First-principles data

With PET-OMat-S (machine-learned potential), we obtain for Ba3Ag3Cd2InGe6 [F222] a wavenumber of the lowest-lying optical phonon at the Brillouin zone centre (negative if imaginary) of 31.55 1/cm.

With PBEsol+D3, we obtain for gamma-Ge3N4 [Fd-3m, #227] (-2.4% equibiaxial strain in (110)) an average electron effective mass of 0.34 m0.

With GGA-PBEsol, we obtain for Ca2Al2O5 [Ima2] (at 8 GPa) an average electron effective mass of 0.48 m0.

With r²SCAN, we obtain for Y6N5F [C2/m] (+2% biaxial strain in the (001) plane) a lattice parameter along the a axis of 6.127 Å, a unit-cell parameter b of 10.61 Å, a unit-cell edge length c of 5.955 Å, a ρ_calc of 5.694 g/cm³, an average nearest-neighbour interatomic distance of 2.384 Å and a shortest bond length from N to its first coordination sphere of 2.330 Å.

With MACE-MPA-0 (machine-learned potential), we obtain for KAlHfTiO6 [F-43m, #216] (remark: without LO-TO splitting) a highest phonon wavenumber at q = 0 (without LO–TO splitting) of 854 1/cm.

With DFT-LDA, we obtain for Mg6PbO8 [Fm-3m, #225] an average electron effective mass of 0.35 m0.

With DFT-LDA, we obtain for Ga2TeSe [Ima2] a mean atomic volume of 23.6 Å³ per atom.

With HSE, we obtain for Pb2Cd2HgSe5 [Cm, #8] a computed minimum direct energy gap of 1.695 eV.